Computed values

Within r2SCAN+rVV10, monoclinic H2Te (P21/m) is found to have a states at the Fermi level of 0.14 per eV per atom. monoclinic Y4SnSb2Se (P2/m) was studied in r2SCAN+rVV10, where its bulk modulus equals 66 GPa. Ca6N3I2Cl (P-3m1) was studied in r2SCAN, where its hole mass (in the ab plane) equals 2.6 m_e and its hole mass (along c) equals 21 m_e. Hf2AlN MAX phase was studied in r2SCAN, where its colour CIELAB (L*) equals 74, its colour CIELAB (a*) equals 3, its colour CIELAB (b*) equals -7 and its colour CIELAB (C*) equals 8. Within r2SCAN, rhombohedral Fe2Co4GaSi (R-3m) is found to have a log moment slope with log volume of 0.29 and a hydrostatic bulk modulus of 221 GPa. Within r2SCAN+rVV10, monoclinic C22H28N2O2S2 (C2) is found to have a gap slope with pressure of -160 meV/GPa, a computed gap slope with log volume of 1.76 eV, a computed least direct gap slope with log volume of 1.39 eV and a hydrostatic bulk modulus of 11.0 GPa. Within HSE06, orthorhombic Y2CuTiS5 (Cmc21) is found to have a computed band gap of 1.6 eV. Within r2SCAN, Mn2CoPtN (P4/mmm) is found to have a magnetic moment of 0.0 μB per atom. tetragonal MgNi5Ga2 (I4/mmm) was studied in r2SCAN, where its formation energy equals -0.2 eV per atom. Within r2SCAN, cubic KNbO3 is found to have an electron effective mass of 0.46 electron masses. Sr4IrZn (C2/c) was studied in r2SCAN, where its volume equals 35 Å³ per atom. cubic Ba2MnTeO6 (Fm-3m) was studied in r2SCAN+U, where its bulk over shear modulus equals 1.84, its longitudinal sound speed equals 5.79 km/s, its transverse sound speed equals 3.25 km/s, its mean sound speed equals 3.62 km/s, its Debye temperature equals 447 K and its minimum lattice thermal conductivity equals 1.2 W/(m K).